Computed values

When a two-dimensional (2D) nanosheet of monoclinic Hf2 S1 Se1 Te2 (space group Pm) (1 layer) is calculated with rev-vdW-DF2 (remark: doubtful: it includes the strain energy of another functional's geometry), the ΔEf is -1.1 eV/atom.